Formula & Space group & System & Theory & Remark & Result \\
\hline
dried amorphous SiO$_{2}$ substrate with exposed, strained silicon sites and 1.4 × 10¹⁴ free OH groups per cm² & - & surface Si atom (bonded to 3 O, and to N of the adsorbate; 1.4 Å below the adsorbate-free surface's top heavy atom) beside reacted Mo(NMe2)4 (split into C6H18MoN3 (on O) and C2H6N (on Si)), coverage 0.69 per nm² & r2SCAN on r2SCAN+rVV10 geometries & one small patch, and a learned potential made the glass; the surface is metastable, as it has a lower form; other products may be lower; less sure, as electrons probably drifted into a level that the hole pulls down & Bader charge of Si (with the core hole, counting its charge) 3.35 e \\
OH–Si(111) with 100% coverage of the atop sites & - & surface Si atom (bonded to O and 3 Si; 1.7 Å below the surface's top heavy atom; one of 9 alike) & r2SCAN on r2SCAN+rVV10 geometries & an idealized termination & Bader charge of Si (ground state) 0.81 e; Bader charge of Si (with the core hole, counting its charge) -0.33 e \\
β-Si3N4 & P63/m & interstitial N, charge -3, atom: Si with 4 N at 1.64 to 1.77 Å, 5.2 Å from the defect & DFT-r2SCAN & - & Bader charge of Si (ground state) 3.07 e; change in the Bader charge of Si (from the perfect crystal) -0.01 e \\
clean NiSi(010) (Pnma setting, b the shortest axis) & - & surface Si atom (bonded to 4 Ni and Si, and to Cl of the adsorbate; 0.1 Å above the adsorbate-free surface's top heavy atom) beside reacted BCl3 (split into BCl2 (on Ni and Si) and Cl (on Si)), coverage 0.89 per nm² & r2SCAN on r2SCAN+rVV10 geometries & the thin slab distorts; the surface is metastable, as it has a lower form; other products may be lower & Bader charge of Si (ground state) 0.96 e; Bader charge of Si (with the core hole, counting its charge) 0.17 e \\
SiC & P63mc & 4H polytype & DFT-r2SCAN & - & Bader charge of Si (on the site beside 4 C) 2.76 e; Bader charge of C (on the site beside 4 Si) -2.76 e \\